PET-MAD-S 1.6 (machine-learned potential) run on TaSiC2 (P3m1) finished: ΔEf = -0.04 eV per atom
LDA run on Al2CNTi4 (P-3m1) (remark: doubtful: it includes the strain energy of another functional's geometry) finished: ΔEf = -1.11 eV per atom